Computed values

| Compound | System | Theory | Remark | Result |
|---|---|---|---|---|
| reaction Ru(dmbd)(CO)3* → Ru(CH3C(CH)C(CH2)CH3)(CO)3* + H* on Ru(0001) precovered with 7.5 O per nm² | 1.59 nm² cell, dmbd: 2,3-dimethylbutadiene | harmonic transition-state theory on rev-vdW-DF2 | this method missed its lab check on clean surfaces' barriers; an adsorbed state may be short-lived; may be too fast, as any rise to the separated fragments isn't counted | lg(k_fwd/s⁻¹) at 200 °C 4.4; lg(k_fwd/s⁻¹) at 300 °C 6.1; lg(k_fwd/s⁻¹) at 400 °C 7.3 |
| bond scission in SiBr2Cl* yielding SiBrCl* + Br* on Si-terminated TiSi(210) (axes chosen so that b < c < a) | - | harmonic transition-state theory on RPBE//rev-vdW-DF2 | - | lg(k_fwd/s⁻¹) at 200 °C 11.8; lg(k_fwd/s⁻¹) at 300 °C 11.9; lg(k_fwd/s⁻¹) at 400 °C 12.1; lg(k_rev/s⁻¹) at 300 °C, site-normalised, unit coverages 11.2 |
| reaction Co(EtCp)2* → Co(EtCp)* + (EtCp)* on Si-terminated CoSi2(111) | - | harmonic transition-state theory on r2SCAN+rVV10//rev-vdW-DF2 | the same calculation in rev-vdW-DF2 missed its lab check on barriers; the saddle is mainly another motion than the bond's breaking | lg(k_fwd/s⁻¹) at 200 °C -7.1; lg(k_fwd/s⁻¹) at 300 °C -3.5; lg(k_fwd/s⁻¹) at 400 °C -0.9; lg(k_rev/s⁻¹) at 300 °C, site-normalised, unit coverages -17.7; log10 γ at 300 °C, γ = reaction probability per gas-surface collision -6.6 |
| AlCl* → Al* + Cl* step on the (110) surface of CoAl with mixed Al/Co termination | - | harmonic transition-state theory on rev-vdW-DF2 | this method missed its lab check on barriers | lg(k_fwd/s⁻¹) at 200 °C 2.1; lg(k_fwd/s⁻¹) at 300 °C 3.9; lg(k_fwd/s⁻¹) at 400 °C 5.1; lg(k_rev/s⁻¹) at 300 °C, site-normalised, unit coverages 9.0; log10 γ at 300 °C, γ = reaction probability per gas-surface collision 0.0 |
| reaction MoCp2* + H* → Mo(Cp)* + CpH* on Mo(321) | - | harmonic transition-state theory on optB88-vdW//rev-vdW-DF2 | the same calculation in rev-vdW-DF2 missed its lab check on barriers; the saddle is only one stage's, and another may be higher; the barrier may be far too high, as the path may not begin at the reactant's lowest pose; DFT didn't follow the whole path; the saddle is mainly another motion than the bond's breaking | log10 of the forward rate constant in site⁻¹ s⁻¹ at 200 °C and unit coverages -2.4; log10 of the forward rate constant in site⁻¹ s⁻¹ at 300 °C and unit coverages 0.3; log10 of the forward rate constant in site⁻¹ s⁻¹ at 400 °C and unit coverages 2.2; lg(k_rev/s⁻¹) at 300 °C, site-normalised, unit coverages 6.0 |
| reaction Ta((CH3)3CN)(N(CH3)2)3(NH2)* → Ta((CH3)3CN)(N(CH3)2)3(NH)* + H* on N-terminated ε-TaN(10-11) | - | harmonic transition-state theory on r2SCAN+rVV10//rev-vdW-DF2 | the same calculation in rev-vdW-DF2 missed its lab check on barriers | lg(k_fwd/s⁻¹) at 200 °C 6.3; lg(k_fwd/s⁻¹) at 300 °C 7.5; lg(k_fwd/s⁻¹) at 400 °C 8.4; lg(k_rev/s⁻¹) at 300 °C, site-normalised, unit coverages -4.4 |
| reaction Ir(EtCp)(cod)* → Ir(cyclo[CCH2CH2CHCHCH2CH2CH])(EtCp)* + H* on Si-terminated IrSi(011) (axes b < a < c) | cod: 1,5-cyclooctadiene | harmonic transition-state theory on rev-vdW-DF2 | this method missed its lab check on barriers; the barrier may be too low, as DFT didn't follow the whole path; the barrier may be far too high, as the path may not begin at the reactant's lowest pose | lg(k_fwd/s⁻¹) at 200 °C 10.3; lg(k_fwd/s⁻¹) at 300 °C 10.8; lg(k_fwd/s⁻¹) at 400 °C 11.1; lg(k_rev/s⁻¹) at 300 °C, site-normalised, unit coverages 3.6; log10 γ at 300 °C, γ = reaction probability per gas-surface collision 0.0 |
| reaction NH2* + O* → NH* + OH* on the Pt(111) surface | - | harmonic transition-state theory on RPBE//rev-vdW-DF2 | - | log10 of the forward rate constant in site⁻¹ s⁻¹ at 200 °C and unit coverages 4.3; log10 of the forward rate constant in site⁻¹ s⁻¹ at 300 °C and unit coverages 5.9; log10 of the forward rate constant in site⁻¹ s⁻¹ at 400 °C and unit coverages 6.9; lg(k_rev/s⁻¹) at 300 °C, site-normalised, unit coverages 4.7 |
| the reaction Ir(C2H4)2* → Ir(C2H4)* + C2H4* on Ir(111) | - | harmonic transition-state theory on optB88-vdW//rev-vdW-DF2 | the same calculation in rev-vdW-DF2 missed its lab check on barriers | lg(k_fwd/s⁻¹) at 200 °C 9.8; lg(k_fwd/s⁻¹) at 300 °C 10.3; lg(k_fwd/s⁻¹) at 400 °C 10.6; lg(k_rev/s⁻¹) at 300 °C, site-normalised, unit coverages 8.2 |
| the reaction Rh(CH2CHCH2)3* → Rh(CH2CHCH2)2(CH2CHCH)* + H* on Rh(111) precovered with 5.1 O per nm² | 1.57 nm² cell | harmonic transition-state theory on rev-vdW-DF2 | this method missed its lab check on clean surfaces' barriers; may be too fast, as any rise to the separated fragments isn't counted | lg(k_fwd/s⁻¹) at 200 °C 5.9; lg(k_fwd/s⁻¹) at 300 °C 7.1; lg(k_fwd/s⁻¹) at 400 °C 8.0 |
| cleavage of hydrogen from surface-bound CH3NH, with CH3N and H both staying adsorbed, on RuAl(100) terminated by aluminum | - | harmonic transition-state theory on optB88-vdW//rev-vdW-DF2 | the same calculation in rev-vdW-DF2 missed its lab check on barriers | lg(k_fwd/s⁻¹) at 200 °C 0.6; lg(k_fwd/s⁻¹) at 300 °C 2.9; lg(k_fwd/s⁻¹) at 400 °C 4.6; lg(k_rev/s⁻¹) at 300 °C, site-normalised, unit coverages 6.1 |
| the reaction Ta(CH3)3Cl2* → Ta(CH3)2Cl2* + CH3* on Al-terminated Al3Ta(110) | - | harmonic transition-state theory on RPBE//rev-vdW-DF2 | an adsorbed state has a lower form, perhaps behind a barrier; DFT didn't follow the whole path; the reactant is unbound in this method, so this means little | lg(k_fwd/s⁻¹) at 200 °C 1.2; lg(k_fwd/s⁻¹) at 300 °C 2.8; lg(k_fwd/s⁻¹) at 400 °C 3.9 |